{"formula": "pyrrole adsorbed on bare Mo(110)", "case": "non-dissociative adsorption, θ = 0.89 nm⁻²", "xc": "vdW-DF2", "shortest bond from adsorbate C to surface Mo [Å]": 2.27}
{"formula": "CH2* on the Mo/N-terminated β-Mo2N(001) surface", "xc": "rev-vdW-DF2", "shortest bond from adsorbate C to surface Mo [Å]": 2.27, "shortest bond from adsorbate H to surface Mo [Å]": 1.98, "longest C-H bond length within the adsorbate [Å]": 1.20}
{"formula": "COH(ads) on Mo3Si(110) with Si termination", "xc": "rev-vdW-DF2", "shortest bond from adsorbate C to surface Mo [Å]": 2.12, "shortest bond from adsorbate C to surface Si [Å]": 2.31, "C-O bond length within the adsorbate [Å]": 1.36, "O-H bond length within the adsorbate [Å]": 0.98}
{"formula": "CH3(ads) on Mo5Si3(110) with Si termination", "xc": "rev-vdW-DF2", "shortest bond from adsorbate C to surface Mo [Å]": 2.24, "shortest bond from adsorbate H to surface Mo [Å]": 2.05, "longest C-H bond length within the adsorbate [Å]": 1.14}